monoclinic HfO2 (space group P21/c), Mg on Hf's site next to interstitial H, net spin 1 μB at charge 0 and 0 μB at charge -1 | hybrid DFT (HSE06) (remark: one charge is never the lowest (negative U); such energies were too low in their lab check) | vertical emission energy if radiative (electron capture at charge 0) 3.37 eV
corundum (Al2O3), V_O–C_Al center, total spin moment of 0 μB in the +1 charge state and 1 μB in the 0 charge state, with a metastable structure in the +1 charge state | DD-r²SCAN (remark: it has rearranged away from the named sites; one charge is never the lowest (negative U); such values missed their lab check) | vertical emission energy if radiative (electron capture at charge +1) 3.34 eV | vertical photoionization energy (electron release from charge 0) 7.13 eV | vertical emission energy if radiative (hole capture at charge 0) 3.02 eV | vertical photoionization energy (hole release from charge +1) 6.81 eV